{"formula": "Ca₁₀LiIn intermetallic", "sg": "P1̄", "xc": "HSE06", "energy relative to the composition-weighted average of Ca₅In and Ca₅Li in their C2/m forms [meV per atom]": -1.777}